DFT results

DD-PBE0 on HSE06 geometries predicts that Mg on Hf's site next to Ti on Hf's site in monoclinic HfO2 (P21/c) (charge -1, spin 1/2, about C1 symmetry, nucleus: Ti with 7 O at 1.78 to 2.40 Å, part of the defect, 4.2 Å from the atom with the most spin) (remark: not checked against measurements; this charge is never the stable one) has a nuclear quadrupole coupling constant CQ of ⁴⁷Ti of -20.9 MHz.
PBEsol predicts that the band of the O-H stretch of hydrogen-bonded OH bonded to Si (one mode per cell) at the reacting site after the step O-Mo(NMe2)3* → O-MoH(NMe2)2* + MeN=CH2 (earlier: Mo(NMe2)4 binds at O-H and loses NMe2 as HNMe2) on α-cristobalite SiO2(101) slab bearing 4.9 single silanols (≡Si-OH) per square nanometer of surface (computational cell 1.6 nm² in area) (remark: not checked against measurements; the product may have lower forms; rough, from few k-points) has an in-plane infrared intensity Ix + Iy per cell of 1100 km/mol.
optB88-vdW//rev-vdW-DF2 gives CH3CH2C(ads) → CH3CHC(ads) + H(ads) on the Rh(100) surface (remark: the same calculation in rev-vdW-DF2 missed its lab check) an activation energy (Ea) relative to the adsorbed reactant state of 0.67 eV.
B3LYP-D4/C-PCM gives the second transition state in the aqueous cleavage of the In-O bond of In(OH)2(H2O)-OZn(OH)(H2O)2 (a cluster model of an oxide of In, Ga, Zn or Sn, such as IGZO or ITO) by F⁻ (3 further explicit waters, etchant at 1 mol/L, a path on which the metal first binds the new group; at this point: 2 H transfers) an In-O bond distance (bond to the leaving group) of 2.373 Å and an absolute value of the imaginary frequency of 855 cm-1.
r2SCAN gives a Ga atom (bonded to 4 O; 3.46 Å from the defect) at interstitial H (charge -1; as H on metal; nearest metals In at 1.8 Å, Ga at 1.9 Å, Ga at 2.7 Å, Ga at 3.2 Å and In at 3.2 Å) in amorphous In-Ga-Zn oxide (In:Ga:Zn = 2:1:1) (remark: such values missed their lab check; a learned potential made the glass; the structure isn't a minimum in HSE06; usually not the lowest form at this charge; includes a lasting rearrangement of the glass; the sign means little, as η is near 1) a ⁷¹Ga quadrupolar coupling constant C_Q of -21.4 MHz and a ηQ of 0.91.
HSE06 predicts that a Si dangling bond with three O back-bonds and added CH3 near the SiO2 interface on the polar faces of 4H-SiC (4.6 Å into the amorphous SiO2 from interface 1, the Si face (0001) of 4H-SiC against SiO2) (remark: one site in one model; shallow levels aren't counted; a lower structure may be missing) has a charge state of lowest formation energy for EF from Ev to Ec of 4H-SiC of 0.00 e.
PBEsol gives the band of the Zn-O stretch of O bonded to two Ga and two Zn (mixed with the Zn-C stretch of CH2 bonded to C and Zn; one mode per cell) at the reacting site after the step O-H* + ZnEt2 → O-ZnEt* + C2H6 on amorphous InGaZnO4 with a surface OH density of 6.9 nm⁻² (computational cell 1.2 nm² in area) (remark: such values missed their lab check in r2SCAN+rVV10; one small patch, and a learned potential made the glass; the product may have lower forms) a band position (harmonic approximation) of 561 cm-1.
DD-PBE0 on HSE06 geometries predicts that C on O's site next to La on Hf's site in HfZrO4 (Pc) (polar orthorhombic phase, Hf and Zr in alternate (001) planes, charge 0, spin 1/2, on the O site with 2 Hf and 2 Zr at a mean 2.19 Å, about C1 symmetry, nucleus: Zr with 7 O at 2.00 to 2.58 Å and 1 C at 2.15 Å, 2.15 Å from the atom with the most spin) (remark: this charge is never the stable one; the isotropic part is numerically unsure by about 3 MHz; the isotropic part lacks core polarization) has a ⁹¹Zr Fermi contact term A_iso of 9.03 MHz.
HSE06 gives the complex formed by substitutional Mg on the Al site and substitutional C on the Al site in alpha-alumina (R-3c, rhombohedral) (charge +2, spin 1, about C1 symmetry, nucleus: O with 2 Al at 1.85 to 1.90 Å and 1 Mg at 1.97 Å, with the most spin) a local p-channel spin population (PAW-sphere projection) of 0.662 electrons.
r²SCAN+rVV10 predicts that the etch step *Ga + *OH + HF(g) + HF(g) → *Ga-F + HF(g) + H2O(g) (HF turning OH into H2O, with a second HF as the proton's relay) on β-Ga2O3(010) hydroxylated to 5.8 terminal OH and 5.8 bridging OH per nm² (simulation box with 1.37 nm² in-plane area) has a shift in the out-of-plane dipole per cell relative to the pre-step surface (positive toward vacuum, after reaction and loss of any volatile product) of -0.15 e Å.
r2SCAN predicts that the Σ3 (112) symmetric tilt grain boundary about the [1-10] axis in CsCl-type RuAl, with Sn substituting for Ru (areal solute density 1.15 atoms/nm²) (remark: not checked against measurements) has an E_seg at the most stable site vs. the same site type in bulk RuAl (negative if bound) of -0.50 eV.
RPBE//rev-vdW-DF2 predicts that the reaction Zr(C2H5)CpCl2* → Zr(C2H4)CpCl2* + H* on Al-terminated D023-ZrAl3(110) (remark: this method puts whole depositions too far uphill; a bond is so stretched that an adsorbate may be little more than its pieces) has a ΔE of reaction with adsorbates at infinite separation of 0.09 eV.
rev-vdW-DF2 gives CH3(ads) on (Co,Si)-terminated CoSi(100) with CH2CHCH2(ads) already present at 3.4 nm⁻² (slab area 1.17 × 10⁻¹⁴ cm² per cell) a net adsorbate charge (Bader partitioning of the electron density) of -0.30 e, a Δφ on adsorption of 0.09 eV and a highest harmonic wavenumber of the adsorbate of 3013 cm-1.
rev-vdW-DF2 predicts that the transition state for N diffusion into Ru(10-11) (adsorbed nitrogen at 4.5 atoms per nm² (3 per cell), only the most loosely bound atom going subsurface, between its most favorable sites on the surface and at most 2.15 Å below it) has a N vibrational frequency (lower of two transverse modes, frozen lattice) of 441 cm-1 and an upper transverse-mode frequency of nitrogen in the rigid-lattice approximation of 766 cm-1.
r2SCAN predicts that a Zn atom (bonded to 4 O; 3.69 Å from the defect) at an O vacancy holding one H (charge -1; as H on metal; the missing O was bonded to 2 In and 2 Zn; nearest metals Zn at 1.8 Å, Zn at 1.9 Å, In at 2.1 Å, In at 2.6 Å and Zn at 3.7 Å) in amorphous In-Ga-Zn oxide (In:Ga:Zn = 3:1:1) (remark: such values missed their lab check; a learned potential made the glass; it may ionize in a larger cell; metals trap two of the electrons, and in HSE06 such forms are almost never as stable as charge +1) has a C_Q(⁶⁷Zn) of -28.5 MHz and a ηQ of 0.19.
LAK ΔSCF on r²SCAN geometries predicts that an O atom (neighbours Ga at 1.97 Å (which has 6 O), In at 2.10 Å (5 O), In at 2.19 Å (6 O), In at 2.29 Å (6 O)) in amorphous indium-gallium oxide (3:1 In:Ga) (defect-free, melt-quenched sample 7) (remark: not checked against measurements; a learned potential made the glass) has an O 1s core-level binding energy shift relative to the O average in the defect-free film of 0.21 eV.
ωB97M-V/C-PCM//B3LYP-D4 gives the aqueous oxidation of the Si-Si bond of SiH2(OH)-SiH3 (a cluster model of silicon) by H2O2 with HCl (3 further explicit waters, etchant at 1 mol/L, its parts already together, multistep oxidation) (remark: this method missed its lab check; the change with temperature is unreliable) a log₁₀(k_TST/s⁻¹) per bond (80 °C, [preassociated etchant] = 1 M) of -2.0.
rev-vdW-DF2 predicts that interstitial Si inside the layer in free-standing monolayer WSi2N4 (remark: the same atoms are lower as another defect; not checked against measurements) has a binding energy of the free neutral atom to the sheet (positive if bound) of -3.91 eV.
r2SCAN gives an O atom (bonded to 3 Ga; 2.95 Å from the defect) at interstitial H (charge -1; as H on metal; nearest metals Ga at 1.5 Å, Zn at 2.4 Å, Ga at 2.5 Å, Ga at 2.9 Å and Ga at 3.3 Å) in amorphous gallium-zinc oxide (2:1 Ga:Zn) (remark: not checked against measurements; a learned potential made the glass; usually not the lowest form at this charge; without the cell's charged background, about 0.2 eV higher per unit of positive charge; with the core hole its sign may differ) a ΔEB(O 1s, initial state) with respect to the pristine-film O average of -0.18 eV and a ΔEB(O 1s, initial state) with respect to the same site in the defect-free cell of -0.05 eV.
HSE06 gives vacant Ga site near the interface of pseudomorphic Al0.5Ga0.5N on GaN(0001) (depth 6.2 Å in GaN, interface 1 = Ga-polar (0001) GaN meeting Al0.5Ga0.5N, 4 N nearest neighbours) (remark: one site in one model; a metastable level; a broken-symmetry spin state; this method missed its lab check) a defect transition level (+1/0) above EV of GaN of 0.70 eV, an EC − Et (+1/0, GaN) of 2.51 eV, a defect transition level (+1/0) above EV of Al0.5Ga0.5N of 1.17 eV and an EC − Et (+1/0, Al0.5Ga0.5N) of 2.98 eV.
r²SCAN on r²SCAN+rVV10 geometries gives a Mo atom (in Cl4Mo; bonded to 4 Cl, and to 3 Ni of the surface) of the adsorbed product of the step MoCl5 → MoCl4* + Cl* on pristine nickel (111) substrate (coverage = 1.20/nm2) (remark: the product may have lower forms) a Mo Bader charge (ground state) of 1.26 e, a Bader charge on core-ionised Mo, counting the hole's positive charge of 0.99 e, a ground-state local spin moment of Mo of 1.85 Bohr magnetons, a Mo local magnetic moment (spin part, with core hole) of 2.11 Bohr magnetons and a ΔN_Bader of the adsorbate (core-hole state minus ground state, overestimates charge transfer) of 1.09.
r2SCAN predicts that ZrO2 + 12.5 at.% Gd (cation basis), orthorhombic Pbca, antipolar, with 3.12% of O sites empty to balance the dopant charge (on a (111) polar-phase template at +2% epitaxial strain, in its own energetically favored orientation, one Zr28Gd4O62 quasirandom configuration) (remark: not checked against measurements; the polar phase is strongly distorted; a more distorted form of the stress-free polar phase is lower) has an energy relative to the polar o-phase (Pca2_1) film of -18.2 meV per formula unit.
ωB97M-V//ωB97X-D3(BJ) predicts that the gas-phase dissociation Co(CO)(NO)(py) → Co(CO)(py) + NO (py: pyridine) (remark: not checked against measurements; spin-contaminated) has a bond strength (BDE, 0 K) of 1.59 eV.
r²SCAN+rVV10 predicts that Hf0.5Zr0.5O2 in the antipolar Pbca structure, dual-substituted on the cation sublattice with 3.12% Y and 3.12% P (fully relaxed Hf15Zr15YPO64 supercell, one special quasi-random structure) (remark: not checked against measurements) has an energy difference from the polar Pca2_1 phase, E − E(Pca2_1) of 1.0 meV per formula unit.
r²SCAN+rVV10//rev-vdW-DF2 predicts that the surface reaction Mo(NH2)(PF3)4(ads) → Mo(NH)(PF3)4(ads) + H(ads) on the Mo/N-terminated (001) plane of β-Mo2N (remark: this method puts whole depositions too far uphill; a bond is so stretched that an adsorbate may be little more than its pieces) has a ΔE of reaction with adsorbates at infinite separation of -0.05 eV.
RPBE on rescaled rev-vdW-DF2 geometries gives a single H_Si defect 5.3 Å beneath the Si-terminated ZrSi2(021) surface (axes c < a < b, H sits at the side of the vacancy, whose formation is included) (remark: the same calculation in rev-vdW-DF2 missed its lab check on pure metals) a defect formation energy of substitutional H at Si site, referenced to gaseous ½ H2 and elemental solid Si of 2.16 eV.
HISS gives a normal As–As bond in the vicinity of the In0.5Ga0.5As(001)/Al2O3 interface (In0.5Ga0.5As with As termination) (1.2 Å into the In0.5Ga0.5As from interface 1, the upper As-terminated (001) face of In0.5Ga0.5As against Al2O3, total charge 0, reaction: among the atoms of As-As + HCl, a step that breaks As-As and As-H and forms As-As and As-H) (remark: one path at one site in one model; not checked against measurements) a reaction energy of -0.82 eV.
r²SCAN-D4//ωB97X-D3(BJ) gives the gas-phase abstraction CoH(PF3)4 + CH3 → Co(PF3)4 + CH4 (remark: the same calculation in ωB97M-V missed its lab check on transition metals' reaction enthalpies) a molar reaction enthalpy ΔrH at T = 298 K of -122.1 kJ mol⁻¹.
optB88-vdW//rev-vdW-DF2 predicts that bond cleavage in SiI3OCH3* to yield CH3O* and SiI3* on the Si-terminated HfSi(210) slab (bulk cell with b < c < a) (remark: the same calculation in rev-vdW-DF2 missed its lab check; the path may rise further; it probably has a faster way to split; only an estimate, as no saddle converged) has a transition-state energy relative to the gas-phase reactant of -2.60 eV.
RPBE on rescaled r²SCAN geometries predicts that the C-P pair (interstitial C and P on Mo's site) in Mo (Im-3m) (108-site supercell, 1.76 Å apart, sharing no host neighbours, C beside 5 Mo) (remark: not checked against measurements; the interaction reaches far, so further shells and periodic images may matter) has a binding energy (positive for attraction) of 0.801 eV.
transition-state theory on HSE06-D3(BJ)//r²SCAN+rVV10 with a ωB97M-V cluster correction gives the etch step (*Si)2(*SiCl)CCl + HCl(g) → (*Si)2CHCl + *SiCl2 (HCl breaking the C-Si dimer bond; C in place of the reacting Si atom) on Si(100)-(2×1), with one Cl on each dimer atom (1.18 nm² cell) (remark: r2SCAN+rVV10 missed its lab check on barriers; a lower path may exist) a log₁₀ of the barrier-crossing rate (s⁻¹ per free site) from the gas phase at 25 °C and 1 Torr of -29.9, a log₁₀ of the barrier-crossing rate (s⁻¹ per free site) from the gas phase at 250 °C and 1 Torr of -15.7, a log₁₀ of the barrier-crossing rate (s⁻¹ per free site) from the gas phase at 600 °C and 1 Torr of -8.0 and a log₁₀ of the surface reaction rate constant k (s⁻¹) from the adsorbed state at 25 °C of -23.4.
PBE0-D3(BJ) on r²SCAN+rVV10 geometries predicts that the reaction Si-O + HBr → Si-Br + H-O of one molecule with one Si-O bond in fluorine-doped silicate glass (SiOF) with 7 at% F (Si36F8O68 supercell) (one reaction site chosen for its low-lying saddle point, scissile bond 1.62 Å, target Si with a first shell of 1 F and 3 O, leaving O shared by 2 Si at an angle of 133°) (remark: the same calculation in r2SCAN+rVV10 missed its lab check on reaction energies; the glass is a bond-switching model) has a net reaction energy E_rxn (reference: molecule in vacuum and empty glass matrix, negative values favorable) of 0.14 eV.